{"compound": "Sn_Si in IrSi(011) (Si termination, depth 2.7 Å)", "system": "unit cell with b < a < c", "method": "RPBE on rescaled rev-vdW-DF2 geometries", "remark": "the same calculation in rev-vdW-DF2 missed its lab check on pure metals; reference state: a whole plane shifted sideways, so it may depend on the slab's size", "impurity segregation energy, E(this site) − E(same site type 4.5 Å deep) [eV]": -0.06}